{"compound": "tetragonal (P42/nmc) ZrO2 with C on 6.25% of the cation sites", "system": "stress-free, one quasi-random Zr30C2O64 cell", "method": "HSE06", "remark": "not checked against measurements; the tetragonal cell is distorted, and is tetragonal only on average", "mean electronic dielectric constant": 4.55}
{"compound": "tetragonal (P42/nmc) Hf0.5Zr0.5O2:Y with Y at a cation-site fraction of 6.25% and compensating V_O at an O-site fraction of 1.56%", "system": "clamped to the polar phase's (111) plane at -1% biaxial strain, in its own lowest orientation, one quasi-random Hf15Zr15Y2O63 cell", "method": "r²SCAN+rVV10", "remark": "not checked against measurements; the tetragonal cell is distorted, and is tetragonal only on average", "mean electronic dielectric constant": 4.85}